## 3C-SiC [F-43m], Mo on C's site, charge +2, Mo relaxed off the site
GGA-PBEsol results
remark: from a small supercell, whose images affect the defect strongly
distance from Mo to Si (the 3 nearest Si among the neighbors of Mo and of its starting site): 2.26 Å
stretching force constant between Mo and Si (the 3 nearest Si among the neighbors of Mo and of its starting site): 16.9 eV/Å²
distance from Mo to C (the 3 nearest C among the neighbors of Mo and of its starting site): 2.32 Å
stretching force constant between Mo and C (the 3 nearest C among the neighbors of Mo and of its starting site): 5.5 eV/Å²
distance from Mo to Si (the 4th nearest Si among the neighbors of Mo and of its starting site): 2.72 Å
stretching force constant between Mo and Si (the 4th nearest Si among the neighbors of Mo and of its starting site): 3.4 eV/Å²